{"formula": "tetragonal Ru₂GeSi", "sg": "P4/mmm", "case": "-2% biaxial strain in the (110) plane", "xc": "revTPSS", "remark": "doubtful", "average band velocity magnitude at EF [10⁵ m/s]": 7.598}
{"formula": "trigonal HfMoN₂", "sg": "P-3m1", "xc": "PBEsol+SOC", "average band velocity magnitude at EF [10⁵ m/s]": 3.769}
{"formula": "cubic LuIn₃", "sg": "Pm-3m", "case": "-3.6% biaxial strain in the (001) plane", "xc": "r²SCAN", "remark": "doubtful", "average band velocity magnitude at EF [10⁵ m/s]": 6.986}
{"formula": "L11 NiCu", "case": "+2% biaxial strain in the (0001) plane", "xc": "GGA-PBE", "average band velocity magnitude at EF [10⁵ m/s]": 3.378, "max. atomic spin moment ms [μB]": 0.171}
{"formula": "rhombohedral ZrBr", "sg": "R-3m", "case": "+1.6% biaxial strain in the (0001) plane", "xc": "PBE+D3(BJ)", "average band velocity magnitude at EF [10⁵ m/s]": 1.679, "strain-induced change in total energy [meV/atom]": 5.113, "mean biaxial stress (tension positive) [GPa]": 2.133}
{"formula": "AuIn", "sg": "Cmmm", "xc": "GGA-PBE", "remark": "doubtful", "average band velocity magnitude at EF [10⁵ m/s]": 9.896}
{"formula": "HfTiN2", "sg": "P-6m2", "xc": "GGA-PBEsol", "remark": "doubtful", "average band velocity magnitude at EF [10⁵ m/s]": 4.360}
{"formula": "cubic Ti₃Sn", "sg": "Pm-3m", "xc": "r²SCAN", "remark": "doubtful", "average band velocity magnitude at EF [10⁵ m/s]": 1.918}